First-principles data

Al$_2$O$_3$(0001) (α phase, clean surface), surface Al atom (bonded to 3 O, and to O of the adsorbate; 0.5 Å above the adsorbate-free surface's top heavy atom) beside reacted EtCOOH (split into C3H5O2 (on Al) and H (on O)), coverage 0.73 per nm² by r²SCAN on r²SCAN+rVV10 geometries (remark: other products may be lower) -> Bader charge of Al (ground state) 2.49 e, Bader charge of Al (with the core hole, counting its charge) 2.98 e